r2SCAN predicts that HfPd9Sb2 (P4/mmm) has a Hf 5d partial density of states at the Fermi level per eV per Hf atom of 0.39, a Pd 4d partial density of states at the Fermi level per eV per Pd atom of 0.36, a Sb 5s partial density of states at the Fermi level per eV per Sb atom of 0.037 and a Sb 5p partial density of states at the Fermi level per eV per Sb atom of 0.97.
r2SCAN+rVV10 predicts that LaAgP2Se6 (P-31c) has a zz component of the Ag electric-field-gradient tensor in its principal axis system of -1.80 ×10²¹ V/m², an Ag quadrupolar asymmetry parameter η_Q of 0.00, a zz component of the La electric-field-gradient tensor in its principal axis system of -2.58 ×10²¹ V/m², a La quadrupolar asymmetry parameter η_Q of 0.00, an absolute value of the nuclear quadrupole coupling constant of lanthanum of 12.9 MHz and a highest La NQR frequency of 2.75 MHz.
r2SCAN predicts that Ho5Pd2In4 (Pbam) has a Drude plasma frequency of 2.87 eV, an rms Fermi velocity ⟨v_F²⟩^(1/2) of 3.52 ×10⁵ m/s, a resistivity–mean free path product (ρλ) of 23.7 ×10⁻¹⁶ Ω m², a minimum plasma frequency of 1.83 eV, a highest plasma frequency ω_p in any direction of 3.99 eV and a best-axis ρλ of 14.5 ×10⁻¹⁶ Ω m².
r2SCAN gives AgSnSe2 (P4/mmm) a real part of the dielectric function at 633 nm of 11 and an ε″(633 nm) of 7.4.